crystal	space group	system	theory	remark	result
rhombohedral YOF	R-3m	As on O's site	r2SCAN with HSE06 band edges	the carriers may be the host's own; a charge may not be stable; this method missed its lab check	most positive stable charge 7 e
cubic AlAs₈Ga₇	F-43m	lithium on the gallium site (Li_{Ga}), site 24g of an ordered alloy, 4 As neighbours, ⟨d⟩ = 2.46 Å	r2SCAN with HSE06 band edges	a further charge may be stable	most positive stable charge 0.00 e; q_min (lowest stable charge state) -2 e
sphalerite (SZn)	-	cobalt on the zinc site (Co_{Zn})	HSE06 hybrid DFT	this method missed its lab check	most positive stable charge 0.00 e; q_min (lowest stable charge state) -1 e
cubic MgSe₈Zn₇	F-43m	bismuth on the magnesium site (Bi_{Mg}), alloy with ordered site occupancies	DD-RSH-CAM	a further charge may be stable	most positive stable charge 1 e; q_min (lowest stable charge state) 0.00 e